First-principles data

Q: What does r2SCAN meta-GGA give for ScVO2(SeO3)2 in P21/c, no. 14?
A: The stiffness matrix element C44 is 20.8 GPa, the stiffness matrix element C55 is 24.2 GPa, the stiffness matrix element C66 is 31.0 GPa, the stiffness matrix element C15 is 7.9 GPa, the stiffness matrix element C25 is 10.1 GPa and the stiffness matrix element C35 is 4.6 GPa.

Q: What does r²SCAN+U give for NaNi2RuO6 in R3, no. 146?
A: The electron effective mass mn* (density of states) is 6.7 m₀, the effective density of states in the conduction band at room temperature is 4.3e+20 cm⁻³, the CB1–CB2 separation within the CBM spin channel is 0.14 eV, the energy offset to the CBM of the other spin channel is 0.70 eV, the valence-band hole effective mass is 9.2 m₀ and the effective hole mass for density of states calculations is 16 m₀.

Task: estimate the r2SCAN meta-GGA result for Ca4Ga2Sn5 in P2/m, no. 10.
Answer: ħω_p (intraband, unscreened) 4.76 eV, minimum unscreened plasma energy over polarizations 2.94 eV, first (lowest) plasmon energy 13.14 eV, localized surface plasmon resonance quality factor −ε1/ε2 at 633 nm 0.66, solar absorptance αs (opaque) 29 % and visible light transmission (VLT) through a 10 nm film 24 %

Q: What does r2SCAN meta-GGA give for AgPt2O6 in P-31m?
A: The maximum integrated spin magnetization within an atomic sphere is 0.22 μB.

Task: estimate the r2SCAN meta-GGA result for Ca5Au5Zn2 in C2/m, no. 12.
Answer: ΔEf -0.7 eV per atom

Task: estimate the r²SCAN+U result for Ag2NiPdO4 in P2/m, no. 10.
Answer: density of states at the Fermi level 0.022 per eV per atom

Q: What does r2SCAN meta-GGA give for PbCdZnF6 in P-31c, no. 163?
A: The theoretical minimum direct band gap with spin-orbit coupling is 4.47 eV.

Q: What does r²SCAN+rVV10 give for LaAuSe2 in Pbcm, no. 57?
A: The EFG Vzz (La) is -5.12 ×10²¹ V/m², the ηQ(La) is 0.18, the La NQCC (absolute value) is 25.5 MHz and the highest-frequency La NQR line is 5.44 MHz.

Task: estimate the r2SCAN meta-GGA result for CaRh2Cu4 in I4/mmm, no. 139.
Answer: mean atoms-in-molecules (AIM) basin volume for Ca 12.2 Å3, mean atoms-in-molecules (AIM) basin volume for Rh 17.5 Å3 and mean atoms-in-molecules (AIM) basin volume for Cu 13.7 Å3

Task: estimate the r2SCAN meta-GGA result for BaMgAl2Sn in Imm2, no. 44.
Answer: plasma energy 2.41 eV, Fermi velocity vF (rms) 4.78 ×10⁵ m/s, ρ·λ 43.9 ×10⁻¹⁶ Ω m², minimum unscreened plasma frequency 1.95 eV, maximum Drude plasma frequency 2.72 eV and figure of merit ρλ along the optimal transport axis 37.8 ×10⁻¹⁶ Ω m²

Q: What does r2SCAN meta-GGA give for Zr3InN in P4/mbm, no. 127?
A: The mean Bader effective charge QB of Zr is 1.18 e, the mean Bader effective charge QB of In is -1.54 e and the mean Bader effective charge QB of N is -2.01 e.

Task: estimate the r2SCAN meta-GGA result for BaAuIn2Si in I4mm.
Answer: ħω_p (intraband, unscreened) 4.38 eV, minimum unscreened plasma energy over polarizations 2.77 eV, first (lowest) plasmon energy 11.34 eV, solar absorptance αs (opaque) 43 %, visible light transmission (VLT) through a 10 nm film 18 % and hyperbolic bandwidth 0.09 eV

Q: What does r2SCAN meta-GGA give for Y3ScAu2 in Pmc21, no. 26?
A: The ΔEf is -0.7 eV per atom.

Task: estimate the r2SCAN meta-GGA result for Mo2NiRh6 in C2/m.
Answer: product of resistivity and electron mean free path along the least favourable axis 12.5 ×10⁻¹⁶ Ω m²

Q: What does r2SCAN meta-GGA give for LiTlGeF6 in P312?
A: The EFG Vzz (Ge) is 0.32 ×10²¹ V/m², the ηQ(Ge) is 0.00, the Ge NQCC (absolute value) is 1.52 MHz, the highest-frequency Ge NQR line is 0.254 MHz, the EFG Vzz (F) is 13.0 ×10²¹ V/m² and the ηQ(F) is 0.15.

Q: What does r2SCAN meta-GGA give for Pt5AgSi in P4/mmm, no. 123?
A: The ε″ (interband, 3 eV) is 11 and the ε″ (interband, 5 eV) is 6.3.